Simulation summary

According to DFT (r2SCAN), the point defect Nᵢ in luzonite Ga₀.₇₅Al₀.₂₅As (P4̄3m, #215) (alloy with ordered site occupancies) (remark: this charge state isn't settled) has a Bader charge of the N atom in charge state +1 of -1.72 e.
At the r2SCAN+rVV10 level, the point defect Nᵢ in cristobalite-like GeSe₂ (I4̄2d, #122) shows a Bader charge of the N atom in charge state +1 of -1.32 e, a Bader charge of the N atom in charge state 0 of -1.35 e and a Bader charge of the N atom in charge state -1 of -1.36 e.